Computed values

Crystal  Symmetry  Method  Result
VSn2TaO8  Immm  r²SCAN+rVV10  largest local spin magnetic moment μ_spin 1.624 Bohr magnetons
MoHfZr4N6  C2/m, monoclinic  PET-OMat-S (machine-learned potential)  modulus of rigidity (Hill average) 73.38 GPa; polycrystalline Young's modulus (Hill) 189.5 GPa; Hill-averaged Poisson ratio 0.291; vL (polycrystal) 5.809 km s⁻¹; speed of sound (shear waves, polycrystal) 3.151 km s⁻¹; θD^el 439.1 K